Within r2SCAN meta-GGA, V3N2 (P31m, #157) is found to have a V/N of 9.7 Å³ per atom.
The (001) surface of Pt2Si (I4/mmm) was studied in DFT (PBEsol), where its work function Φ equals 5.04 eV. Experimentally, Pt2Si (I4/mmm) has a work function of 5.6 eV.
Hg2ZnS3 (Cmc21, #36) was studied in r2SCAN+rVV10, where its magnetic moment equals 0.00 μB per atom.
A (221) slab of Hf3Al2 (P42/mnm, #136) was studied in r2SCAN meta-GGA, where its surface energy per unit area equals 2.08 J/m^2.